When gaseous Fe(CO)3(PH3) (name: tricarbonyl(phosphine)iron) is calculated with binary-encounter-Bethe (BEB) theory on Hartree-Fock orbitals with an ωB97M-V threshold (remark: not checked against measurements; a ground state's spin is unsure), the total electron ionization cross section at 8 eV is 0.161 Å², the total electron ionization cross section at 10 eV is 0.561 Å², the total electron ionization cross section at 12 eV is 0.956 Å² and the total electron ionization cross section at 15 eV is 1.68 Å².
When gaseous W(NtBu)(NMe2) (name: (tert-butylimido)(dimethylamido)tungsten) is calculated with binary-encounter-Bethe (BEB) theory on G0W0 levels//ωB97X-D3(BJ) (remark: not checked against measurements; a ground state's spin is unsure), the total electron ionization cross section at 8 eV is 0.212 Å², the total electron ionization cross section at 10 eV is 1.38 Å², the total electron ionization cross section at 12 eV is 2.97 Å², the total electron ionization cross section at 15 eV is 6.31 Å², the total electron ionization cross section at 20 eV is 12.9 Å² and the total electron ionization cross section at 30 eV is 21.8 Å².
When gaseous SbH(NEtMe)2 (name: bis(ethylmethylamido)hydridoantimony) is calculated with binary-encounter-Bethe (BEB) theory on G0W0 levels//ωB97X-D3(BJ) (remark: not checked against measurements), the total electron ionization cross section at 8 eV is 0.0310 Å², the total electron ionization cross section at 10 eV is 0.755 Å², the total electron ionization cross section at 12 eV is 1.94 Å², the total electron ionization cross section at 15 eV is 4.92 Å², the total electron ionization cross section at 20 eV is 11.3 Å² and the total electron ionization cross section at 30 eV is 20.4 Å².
We ran binary-encounter-Bethe (BEB) theory on G0W0 levels//ωB97X-D3(BJ) on gaseous Ir(MeCp)(C2H4) (name: (ethylene)(methylcyclopentadienyl)iridium) (remark: not checked against measurements) and found that its total electron ionization cross section at 8 eV is 0.323 Å², its total electron ionization cross section at 10 eV is 1.84 Å², its total electron ionization cross section at 12 eV is 3.84 Å², its total electron ionization cross section at 15 eV is 7.31 Å², its total electron ionization cross section at 20 eV is 13.6 Å² and its total electron ionization cross section at 30 eV is 22.3 Å².
We ran binary-encounter-Bethe (BEB) theory on G0W0 levels//ωB97X-D3(BJ) on gaseous MgH(NMe2) (name: (dimethylamido)hydridomagnesium) (remark: not checked against measurements) and found that its total electron ionization cross section at 8 eV is 0.0462 Å², its total electron ionization cross section at 10 eV is 0.479 Å², its total electron ionization cross section at 12 eV is 1.23 Å², its total electron ionization cross section at 15 eV is 2.76 Å², its total electron ionization cross section at 20 eV is 5.65 Å² and its total electron ionization cross section at 30 eV is 9.41 Å².
We ran binary-encounter-Bethe (BEB) theory on G0W0 levels//ωB97X-D3(BJ) on gaseous Cu(acac)(NMe3) (name: (acetylacetonato)(trimethylamine)copper) (remark: not checked against measurements) and found that its total electron ionization cross section at 8 eV is 0.145 Å², its total electron ionization cross section at 10 eV is 0.932 Å², its total electron ionization cross section at 12 eV is 2.05 Å², its total electron ionization cross section at 15 eV is 4.70 Å², its total electron ionization cross section at 20 eV is 11.2 Å² and its total electron ionization cross section at 30 eV is 21.0 Å².
When gaseous LaBr2 (name: lanthanum dibromide) is calculated with binary-encounter-Bethe (BEB) theory on G0W0 levels//ωB97X-D3(BJ) (remark: not checked against measurements), the total electron ionization cross section at 8 eV is 0.713 Å², the total electron ionization cross section at 10 eV is 1.34 Å², the total electron ionization cross section at 12 eV is 3.12 Å², the total electron ionization cross section at 15 eV is 6.27 Å², the total electron ionization cross section at 20 eV is 9.92 Å² and the total electron ionization cross section at 30 eV is 13.7 Å².
We ran binary-encounter-Bethe (BEB) theory on G0W0 levels//ωB97X-D3(BJ) on gaseous MoO(NH2)2 (name: diamidooxomolybdenum) (remark: not checked against measurements; a ground state's spin is unsure) and found that its total electron ionization cross section at 8 eV is 0.258 Å², its total electron ionization cross section at 10 eV is 0.778 Å², its total electron ionization cross section at 12 eV is 1.50 Å², its total electron ionization cross section at 15 eV is 3.06 Å², its total electron ionization cross section at 20 eV is 5.76 Å² and its total electron ionization cross section at 30 eV is 9.37 Å².
We ran binary-encounter-Bethe (BEB) theory on G0W0 levels//ωB97X-D3(BJ) on gaseous YCl (name: yttrium monochloride) (remark: not checked against measurements) and found that its total electron ionization cross section at 8 eV is 1.05 Å², its total electron ionization cross section at 10 eV is 2.27 Å², its total electron ionization cross section at 12 eV is 3.25 Å², its total electron ionization cross section at 15 eV is 5.06 Å², its total electron ionization cross section at 20 eV is 7.15 Å² and its total electron ionization cross section at 30 eV is 9.08 Å².
We ran binary-encounter-Bethe (BEB) theory on G0W0 levels//ωB97X-D3(BJ) on gaseous Al(NMe3) (name: (trimethylamine)aluminium) (remark: not checked against measurements) and found that its total electron ionization cross section at 8 eV is 2.41 Å², its total electron ionization cross section at 10 eV is 3.88 Å², its total electron ionization cross section at 12 eV is 5.09 Å², its total electron ionization cross section at 15 eV is 6.74 Å², its total electron ionization cross section at 20 eV is 9.84 Å² and its total electron ionization cross section at 30 eV is 13.9 Å².
When gaseous InMe(dmp) (name: (3-dimethylaminopropyl)(methyl)indium) is calculated with binary-encounter-Bethe (BEB) theory on G0W0 levels//ωB97X-D3(BJ) (remark: not checked against measurements), the total electron ionization cross section at 8 eV is 0.537 Å², the total electron ionization cross section at 10 eV is 1.43 Å², the total electron ionization cross section at 12 eV is 2.50 Å², the total electron ionization cross section at 15 eV is 5.18 Å², the total electron ionization cross section at 20 eV is 10.5 Å² and the total electron ionization cross section at 30 eV is 18.3 Å².
When gaseous Cr(CO)4(NCMe) (name: (acetonitrile)tetracarbonylchromium) is calculated with binary-encounter-Bethe (BEB) theory on G0W0 levels//ωB97X-D3(BJ) (remark: not checked against measurements), the total electron ionization cross section at 8 eV is 0.392 Å², the total electron ionization cross section at 10 eV is 1.20 Å², the total electron ionization cross section at 12 eV is 1.91 Å², the total electron ionization cross section at 15 eV is 3.25 Å², the total electron ionization cross section at 20 eV is 7.72 Å² and the total electron ionization cross section at 30 eV is 15.0 Å².